First-principles data

With DFT-PBEsol, we obtain for the (110) surface of Mn2FeSn (F-43m) (6.3 Å film) a work function Φ of 4.43 eV.

Experimentally, undoped Fe2TiO5 (Cmcm) has a band gap of 2.2 eV. Calculations on Mn substituting for Fe in Fe2TiO5 (C2/c) (1 in 8) with DFT-HSE06 yield a computed widest DOS gap near the Fermi level EF of 2.529 eV, a computed ε(lowest unoccupied) − ε(highest occupied) of 2.529 eV, a net μ_spin per cell of 1 Bohr magnetons and a maximum local spin moment of 4.045 Bohr magnetons.

Calculations on a thin film exposing the (001) face of cesium fluoride CsF2 (thickness ~11 Å, Br replacing the outermost F atoms) with DFT-HSE06 (remark: doubtful: the average over energy may be far from the value at the Fermi level itself, and can even change the other way) yield an electronic DOS in a window of about ±0.2 eV centered on the Fermi energy of 1.083 states/eV per atom.

Calculations on the Cu-Ag-Al compound Cu2Ag2Al3 (P1) with EAM (force field) yield a Hill shear modulus of 37.54 GPa, a modulus of elasticity (Hill average) of 102.2 GPa, a highest zone-center phonon frequency of the computed cell of 278.3 cm-1, a ΔH_mix relative to Ag4Al3 (R3) and Cu4Al3 (R3) of 7.176 meV atom⁻¹, a Poisson's ratio νH in the Hill approximation of 0.361 and a polycrystalline longitudinal sound velocity of 5.167 km s⁻¹.